DFT results

[TASK] interstitial H atom near the interface of Al2O3 with Al0.25Ga0.75N(0001), in Al0.25Ga0.75N, 0.9 Å from interface 2 on its N face (000-1) facing Al2O3, relaxed with 1 N bond(s) at charge +1 and 2 Al bond(s) at charge -1 (remark: one site in one model; one charge is only metastable; the H stays a proton, with its electrons on the stack's own atoms; the same calculation in HSE06 missed its lab check): trap energy E_T − E_V for the +1/0 transition, with respect to the Al0.25Ga0.75N valence band = 4.42 eV
[HSE06 hybrid DFT] V_Al near the SiO2/Al0.25Ga0.75N interface on the polar faces of Al0.25Ga0.75N, IF 1, metal-face (0001) Al0.25Ga0.75N against SiO2, depth 5.8 Å in Al0.25Ga0.75N, NN: 4 N (remark: one site in one model; this method missed its lab check): trap energy E_T − E_V for the 0/-1 transition, with respect to the Al0.25Ga0.75N valence band = 1.53 eV, E_CBM(Al0.25Ga0.75N) − ε(0/-1) = 2.18 eV, E_t − E_v (0/-1), a-SiO2 = 2.43 eV, E_C − E_t (0/-1, a-SiO2) = 5.04 eV